Calculated properties

crystal & symmetry & system & theory & remark & substitution energy [eV] \\
\hline
Hg3S2Te & P3m1 & Zn_{Hg} center (next to 3 S and 1 Te), 1 of 12 replaced & DFT-PBEsol & doubtful: it includes the strain energy of another functional's geometry & -0.46 \\
TiSiO4 & Cmmm & Nb_{Ti} center, 1 of 4 replaced & MACE-MPA-0 (machine-learned potential) & - & 1.55 \\